Simulation summary

r²SCAN+rVV10 gives Sr2Ni2Zn (P-3m1) a volume of 26.1 Å³ per atom. DFT (r2SCAN) predicts that Pb3Ru3O10 (P-3m1) has a volume of 12.8 Å³ per atom. DFT (PBEsol) gives MgZrN2 (I41/amd) a volume of 11.3 Å³ per atom. DFT (r2SCAN) predicts that K4F3 (R-3m) has a volume of 24.2 Å³ per atom.